With r2SCAN, we obtain for the (110) surface plane of tetragonal ScHfCo2 (space group P4/mmm, no. 123) (film thickness 6.6 Å) a magnetic moment per atom of 0.3 Bohr magnetons per atom.
Calculations on the (010) surface plane of monoclinic Sc2InN3 (space group C2/c, no. 15) (film thickness 9.6 Å) with CHGNet 0.3.0 (machine-learned potential) yield a surface formation energy of 0.9 J/m².
Calculations on Sb substituting for Te (Sb_Te) (site 1 of 2) in monoclinic Cd4HgS3Te2 (space group Cm, no. 8) (on 1 of 6 sublattice sites) with r2SCAN+D4 yield a substitutional energy of 1.6 eV.
With HISS, we obtain for Bi substituting for Ta (Bi_Ta) (site 1 of 4) in monoclinic Ta5Nb2MoC8 (space group C2/m, no. 12) (on 1 of 10 sublattice sites) a DOS near EF (about ±0.4 eV) of 0.267 states/eV per atom.
Calculations on monoclinic TiSbP3 (space group Pm, no. 6) with r2SCAN yield an average volume per atom of 19 Å^3/atom.
With PBEsol, we obtain for Co substituting for Al (Co_Al) in calcium titanate-type MgAl2O4 (on 1 of 20 sublattice sites) a substitutional energy of 6.2 eV.
Calculations on tetragonal Zn3Sn5O8 (space group P4mm, no. 99) with RS-DDH yield a theoretical energy gap of 2.0 eV.
Calculations on a neutral Pt vacancy (site 2 of 3) in Ba2Pt4NiGe3 (space group P-4m2) (30-atom cell) with r2SCAN yield a DOS near EF (about ±0.4 eV) of 0.725 states/eV per atom.
Calculations on a neutral Al interstitial in GaAlS3 (space group R32) (70-atom cell, from the pure elements) with PBEsol yield a defect formation energy of 1.1 eV.
Calculations on the (100) surface of Ruddlesden-Popper Ba2SnO4 (space group I4/mmm) (4.2 Å film) with HSE06 yield a mean nearest-neighbor separation of 2.203 Å, a separation of the film's two opposite outermost atomic planes of 3.152 Å and a minimum atomic pair distance r_min of 2.012 Å.
Calculations on monoclinic Na2BiSbTe4 (space group P2/m, no. 10) with r2SCAN yield a cell parameter a of 7.695 Å, a cell parameter along the b axis of 4.443 Å and a unit-cell edge length c of 8.005 Å.
With HSE06, we obtain for the (11-20) surface plane of rhombohedral PrAlH6 (space group R-3m, no. 166) (film thickness 9.4 Å) a largest on-site spin moment of 1.901 Bohr magnetons.